Compound  Symmetry  Method  Bulk modulus in HSE06 [GPa]  Shear modulus in HSE06 [GPa]  Young's modulus in HSE06 [GPa]
GaAl2N3  Cm  HSE  208  125  313
Hg2O4Si  Fddd  HSE06+D3  78  26  70